We ran LDA on Ba2Cl2PTl (space group #187) and found that its electron effective mass m* is 0.32 mₑ.
We ran LDA on Sc2VAsO8 (space group I-4m2) and found that its 50th-percentile optical transition energy is 6.814 eV.
When a neutral missing vanadium atom (Va_{V}) in CrMnSiV (space group #216) (32-site supercell) is calculated with PBEsol+DMFT, the largest local d moment surviving at long times in the paramagnet is 1.268 Bohr magnetons and the largest instantaneous d-electron local moment is 2.281 Bohr magnetons.
When Sn incorporated on the Al sublattice (Sn_{Al}) (next to 4 Rh and 4 Ru) in Al4RhRu3 (space group #123) (1 out of 16) is calculated with r2SCAN (remark: doubtful), the DOS within ~0.4 eV of EF is 0.520 states/eV per atom.
When Sc4IrZn3 (space group P4/mmm) is calculated with HSE06, the DOS within ~0.4 eV of EF is 0.463 states/eV per atom.
We ran r2SCAN+SOC on Lu incorporated on the Mo sublattice (Lu_{Mo}) in α-B2Mo (space group #191) (5.56% Lu doping) and found that its DOS within ~0.4 eV of EF is 0.458 states/eV per atom.
When a neutral B interstitial in HfCuAl5 (space group P4/mmm) (28-atom cell, from the pure elements) is calculated with r2SCAN+SOC, the ΔEf is 1.2 eV.
We ran PBEsol on a neutral Ga vacancy (next to 3 N) in Ga3N2As (space group P63mc) (48-atom cell, from the pure elements) (remark: doubtful) and found that its ΔEf is 1.3 eV.
When the alpha-O4Sr2V(100) surface (space group #139) (3.8 Å thick layer) is calculated with vdW-DF (remark: doubtful: it includes the strain energy of another functional's geometry), the surface energy γ is 1.1 J/m^2.
When Bi5Se8 (space group F-43m) is calculated with PET-OMat-S (machine-learned potential) (remark: without LO-TO splitting), the highest Γ-point phonon frequency is 161 cm⁻¹.
When Au2Ag4In3Sn (space group Amm2) is calculated with PBEsol (remark: doubtful: the cell and its end members may not have kept one structure), the energy of mixing ΔE_mix (reference states: AuAg2In2 and AuAg2Sn2, both in space group I4mm) is 9.449 meV atom⁻¹.
We ran TM on ordered Ir2RhCoAl3.75Ga0.25 (space group #160) and found that its DOS within ~0.4 eV of EF is 0.376 states/eV per atom.
When the NiPd5(110) surface (space group #123) (5.8 Å thick layer) is calculated with HSE06, the theoretical Eg is 0.0 eV.
We ran r2SCAN on a thin film exposing the (001) face of Au3Pd4 (roughly 10 Å in thickness, a {110} face of the cubic parent, outermost palladium substituted with nickel) and found that its DOS within ~0.2 eV of EF is 0.611 states/eV per atom, its spin polarization near the Fermi level is -53.48 % and its highest spin magnetic moment among all atomic sites is 1.059 Bohr magnetons.
When As incorporated on the S sublattice (As_{S}) in a sheet of Hf2S2Se4Ti (1 out of 6) is calculated with PBEsol, the theoretical energy of the lowest unoccupied state relative to the highest occupied state is 0.000 eV.
When the Hf3Si(100) surface (space group #139) (6.2 Å thick layer) is calculated with PBEsol, the surface energy γ is 1.8 J/m^2.
We ran rVV10 on ordered InSe0.25S1.75 (space group #8) and found that its bulk modulus is 38 GPa.
When a neutral Sb antisite on the S site (Sb_{S}) (3-fold site) in a sheet of S3Sb2 (30-site supercell) is calculated with PBEsol (remark: doubtful), the electron work function is 5.1 eV.
We ran r2SCAN on K10PdPtAg2O4 (space group I4/mmm) and found that its average volume per atom is 29 Å³/atom.
When Cu3AsS2Se2 (space group Fmm2) is calculated with HSE06, the DOS within ~0.4 eV of EF is 0.018 states/eV per atom.
We ran AM05 on the Ni2W(10-10) surface (space group #191) (10.5 Å thick layer) and found that its surface energy γ is 3.3 J/m^2.
We ran HISS on a two-dimensional crystal of SnTe8TiZr2 (space group #10) (2 layers thick) (remark: doubtful) and found that its electron work function is 5.5 eV.
When a neutral W self-interstitial (W_{i}) in MnO4W (space group #63) (36-site supercell) is calculated with PBEsol+DMFT (remark: not the ground state), the largest local d moment surviving at long times in the paramagnet is 4.808 Bohr magnetons and the largest instantaneous d-electron local moment is 4.829 Bohr magnetons.
We ran r2SCAN on the NOZr3(0001) surface (space group #148) (5.2 Å thick layer) and found that its theoretical Eg is 0.0 eV.
We ran HSE06+D3(BJ) on a neutral missing Se atom (v_{Se}) (site 5 of 5) in Se10Sn4Ta (space group #164) (45 atoms per supercell, pure elements as reference) (remark: doubtful: it includes the strain energy of another functional's geometry) and found that its ΔEf is 1.4 eV.
When a neutral missing Au atom (v_{Au}) in AuBi6Pt (space group #12) (32-site supercell) is calculated with r2SCAN+SOC, the DOS within ~0.4 eV of EF is 0.474 states/eV per atom.
We ran r2SCAN on the (11-20) surface of SrHgSn (space group P63mc) (4.9 Å film) and found that its ionisation energy is 3.4 eV.
We ran PBEsol on the Li6O6U(10-11) surface (space group #166) (5.2 Å thick layer) and found that its surface energy γ is 0.5 J/m^2.
We ran rVV10 on a sheet of TiTe2 (space group R-3m) (2 layers) and found that its DOS within ~0.2 eV of EF is 0.496 states/eV per atom.
We ran r2SCAN on a neutral Si antisite on the Ge site (Si_{Ge}) (site 4 of 7) in C3Ge7Si2 (space group #8) (36 atoms per supercell, pure elements as reference) and found that its ΔEf is -0.6 eV.
We ran HSE06 on a neutral missing Ge atom (v_{Ge}) (3-fold site) in Ca3Ge4Pt2Rh2 (space group #71) (33-site supercell) and found that its DOS within ~0.4 eV of EF is 0.311 states/eV per atom.
We ran r2SCANh on Te incorporated on the Br sublattice (Te_{Br}) in Br4K2Pt (space group #123) (1 out of 16) and found that its theoretical largest gap near EF is 1.175 eV, its theoretical energy of the lowest unoccupied state relative to the highest occupied state is 1.175 eV and its total magnetization of the cell is 1 Bohr magnetons.